Rh(111) on CaF2(111) (fluorite structure) by r2SCAN+rVV10 -> spacing 2.51 Å
TiN(001) bonded to Y₂Si₂O₇(110) by r2SCAN+rVV10 -> spacing 2.11 Å
Sn(100) bonded to Ta₂O₅(110) by r2SCAN+rVV10 -> spacing 2.36 Å
Y(0001) bonded to YF₃(010) by r2SCAN+rVV10 -> spacing 2.00 Å